1. CdSr2Se2F2 (space group P-4m2, #115), on the lattice of Ba2CdSe2F2: DFT-r2SCAN low-frequency dielectric constant 18.8